Computed values

1. Mn impurity at the hcp Ru (11-22)[1-100] symmetric tilt GB, solute coverage 1.06 atoms/nm²: r²SCAN (remark: this method missed its lab check; the functionals disagree on the sign) segregation energy at the most stable site, relative to the most stable site in bulk Ru (negative = bound) -0.18 eV